Computed values

Within DFT-r2SCAN, the (100) facet of Al3 Mo1 Ti2 (space group #65) (6.1 Å film) is found to have an average nearest-neighbour interatomic distance of 2.670 Å, a z_max − z_min of the slab's atomic positions of 4.100 Å and a minimum nearest-neighbour distance of 2.592 Å.

Within DFT-r2SCAN, the (001) facet of Ga1 Rh5 Y6 (space group #71) (7.2 Å film) is found to have an average nearest-neighbour interatomic distance of 2.887 Å, a z_max − z_min of the slab's atomic positions of 5.057 Å and a minimum nearest-neighbour distance of 2.793 Å.

Within DFT-r2SCAN, the (110) facet of Cu1 Hf1 In1 Pt1 (space group #216) (6.8 Å film) is found to have an average nearest-neighbour interatomic distance of 2.721 Å, a z_max − z_min of the slab's atomic positions of 5.055 Å and a minimum nearest-neighbour distance of 2.685 Å.

Within HSE06+D3, a two-dimensional structure of Hf2 S8 Ti1 Zr1 (space group #6) (1 layer) is found to have an average nearest-neighbour interatomic distance of 2.488 Å, a thickness excluding van der Waals radii of 2.946 Å, a unit-cell parameter a of 3.581 Å and a b of 12.39 Å.

A two-dimensional structure of Bi1 Sb1 Sc2 Te6 (space group #6) (1 layer) was studied in HSE06+D3, where its average nearest-neighbour interatomic distance equals 2.926 Å, its thickness excluding van der Waals radii equals 7.127 Å, its unit-cell parameter a equals 4.226 Å and its b equals 7.320 Å.

Within r2SCAN+D3(BJ), a sheet of PdSnSe4 (space group P2/m) (2 layers) is found to have an average nearest-neighbour interatomic distance of 2.553 Å, a thickness excluding van der Waals radii of 8.649 Å and an average interlayer spacing of 5.639 Å.

Within DFT-HSE06, the (10-11) facet of Li6 O6 U1 (space group #166) (15.5 Å film) is found to have an average nearest-neighbour interatomic distance of 1.933 Å, a z_max − z_min of the slab's atomic positions of 13.68 Å and a minimum nearest-neighbour distance of 1.877 Å.

Within DFT-r2SCAN, the (110) surface of FePt5Zn4 (space group P4/mmm) (6.0 Å film) is found to have an average nearest-neighbour interatomic distance of 2.617 Å, a z_max − z_min of the slab's atomic positions of 4.316 Å and a minimum nearest-neighbour distance of 2.586 Å.

The (001) facet of Ag1 Pd4 (space group #71) (13.8 Å film) was studied in DFT-r2SCAN, where its average nearest-neighbour interatomic distance equals 2.720 Å, its z_max − z_min of the slab's atomic positions equals 12.38 Å and its minimum nearest-neighbour distance equals 2.696 Å.

The (11-20) facet of C1 Hf2 (space group #166) (4.9 Å film) was studied in DFT-r2SCAN, where its average nearest-neighbour interatomic distance equals 2.165 Å, its z_max − z_min of the slab's atomic positions equals 3.208 Å and its minimum nearest-neighbour distance equals 2.141 Å.

The (110) facet of Cu1 Rh5 (space group #123) (7.6 Å film) was studied in DFT-r2SCAN, where its average nearest-neighbour interatomic distance equals 2.594 Å, its z_max − z_min of the slab's atomic positions equals 5.610 Å and its minimum nearest-neighbour distance equals 2.576 Å.

Within DFT-PBEsol, a (10-11)-oriented film of Ba2 Sr7 (about 10 Å thick ({811} on the underlying cubic axes), with Y for the outermost Sr) is found to have an average nearest-neighbour interatomic distance of 3.824 Å, a thickness excluding van der Waals radii of 8.121 Å and a separation between a replacement atom and the closest atom in the rest of the thin film of 3.444 Å.

Within DFT-PBEsol, a (010) film of Ca3YZr2N6 (about 10 Å thick ({11-20} on the underlying hexagonal axes), with Mg for the outermost Ca) is found to have an average nearest-neighbour interatomic distance of 2.169 Å, a thickness excluding van der Waals radii of 8.245 Å and a separation between a replacement atom and the closest atom in the rest of the thin film of 2.178 Å.

Within DFT-HSE06, the (101) facet of Cd2 Ge1 Se4 (space group #121) (15.7 Å film) is found to have an average nearest-neighbour interatomic distance of 2.431 Å, a z_max − z_min of the slab's atomic positions of 14.66 Å and a minimum nearest-neighbour distance of 2.309 Å.

The (110) facet of Ag1 F6 Te1 (space group #225) (9.1 Å film) was studied in DFT-r2SCAN, where its average nearest-neighbour interatomic distance equals 2.013 Å, its z_max − z_min of the slab's atomic positions equals 8.686 Å and its minimum nearest-neighbour distance equals 1.890 Å.

Within DFT-r2SCAN, the (010) surface of Ti2Ta2Zn (space group Fmmm) (8.7 Å film) is found to have an average nearest-neighbour interatomic distance of 2.727 Å, a z_max − z_min of the slab's atomic positions of 6.471 Å and a minimum nearest-neighbour distance of 2.612 Å.

Within DFT-r2SCAN, the (101) facet of Ga1 Rh1 Sr1 (space group #129) (15.0 Å film) is found to have an average nearest-neighbour interatomic distance of 2.677 Å, a z_max − z_min of the slab's atomic positions of 14.19 Å and a minimum nearest-neighbour distance of 2.447 Å.

Within DFT-PBEsol, the (100) surface of MnFe3Co (space group Cmmm) (7.9 Å film) (remark: doubtful) is found to have an average nearest-neighbour interatomic distance of 2.360 Å, a z_max − z_min of the slab's atomic positions of 6.060 Å and a minimum nearest-neighbour distance of 2.225 Å.

Within DFT-r2SCAN, the (101) facet of Br2 Cl4 Os1 Rb2 (space group #139) (11.6 Å film) is found to have an average nearest-neighbour interatomic distance of 2.630 Å, a z_max − z_min of the slab's atomic positions of 8.994 Å and a minimum nearest-neighbour distance of 2.336 Å.

Within DFT-r2SCAN, the (11-20) facet of Ba2 Ir1 Ni1 Zn6 (space group #166) (9.9 Å film) is found to have an average nearest-neighbour interatomic distance of 2.550 Å, a z_max − z_min of the slab's atomic positions of 8.899 Å and a minimum nearest-neighbour distance of 2.303 Å.

Within DFT-PBEsol, a (100)-oriented film of Mo1 Ta1 W1 (about 13 Å thick, with Co for the outermost Mo) is found to have an average nearest-neighbour interatomic distance of 2.644 Å, a thickness excluding van der Waals radii of 10.85 Å and a separation between a replacement atom and the closest atom in the rest of the thin film of 2.483 Å.

Within DFT-PBEsol, the (001) facet of Fe2 Pt1 (space group #141) (22.6 Å film) is found to have an average nearest-neighbour interatomic distance of 2.570 Å, a z_max − z_min of the slab's atomic positions of 20.57 Å and a minimum nearest-neighbour distance of 2.485 Å.

The (11-20) facet of Fe1 Ni3 (space group #166) (7.4 Å film) was studied in DFT-PBEsol, where its average nearest-neighbour interatomic distance equals 2.374 Å, its z_max − z_min of the slab's atomic positions equals 6.122 Å and its minimum nearest-neighbour distance equals 2.347 Å.

Within DFT-PBEsol, the (100) surface of Mn2CoNi (space group I-4m2) (5.2 Å film) (remark: doubtful) is found to have an average nearest-neighbour interatomic distance of 2.376 Å, a z_max − z_min of the slab's atomic positions of 3.582 Å and a minimum nearest-neighbour distance of 2.330 Å.

The (010) facet of C4 N1 Zr5 (space group #71) (7.0 Å film) was studied in DFT-r2SCAN, where its average nearest-neighbour interatomic distance equals 2.279 Å, its z_max − z_min of the slab's atomic positions equals 4.683 Å and its minimum nearest-neighbour distance equals 2.221 Å.

The (100) surface of MgCd2SSe2 (space group Cmc21) (18.9 Å film) was studied in DFT-HSE06, where its average nearest-neighbour interatomic distance equals 2.534 Å, its z_max − z_min of the slab's atomic positions equals 17.18 Å and its minimum nearest-neighbour distance equals 2.452 Å.

The (100) facet of As2 Ba4 O1 (space group #107) (12.6 Å film) was studied in DFT-r2SCAN, where its average nearest-neighbour interatomic distance equals 2.854 Å, its z_max − z_min of the slab's atomic positions equals 10.80 Å and its minimum nearest-neighbour distance equals 2.569 Å.

Within DFT-r2SCAN, the (11-20) facet of La1 O6 Sb1 Sn1 (space group #149) (8.0 Å film) is found to have an average nearest-neighbour interatomic distance of 2.004 Å, a z_max − z_min of the slab's atomic positions of 7.118 Å and a minimum nearest-neighbour distance of 1.896 Å.

Within DFT-r2SCAN, the (100) surface of LaIr2GeSi (space group I4mm) (16.5 Å film) is found to have an average nearest-neighbour interatomic distance of 2.522 Å, a z_max − z_min of the slab's atomic positions of 15.25 Å and a minimum nearest-neighbour distance of 2.268 Å.

Within DFT-r2SCAN, the (110) facet of Cr4 V5 (space group #139) (6.1 Å film) is found to have an average nearest-neighbour interatomic distance of 2.452 Å, a z_max − z_min of the slab's atomic positions of 4.005 Å and a minimum nearest-neighbour distance of 2.444 Å.

Within DFT-r2SCAN, the (10-10) facet of Al3 Ge2 Mg3 Zn1 (space group #189) (5.8 Å film) is found to have an average nearest-neighbour interatomic distance of 2.656 Å, a z_max − z_min of the slab's atomic positions of 4.523 Å and a minimum nearest-neighbour distance of 2.594 Å.

The (101) facet of Ag1 Ni1 Pt4 (space group #123) (8.0 Å film) was studied in DFT-r2SCAN, where its average nearest-neighbour interatomic distance equals 2.620 Å, its z_max − z_min of the slab's atomic positions equals 6.938 Å and its minimum nearest-neighbour distance equals 2.529 Å.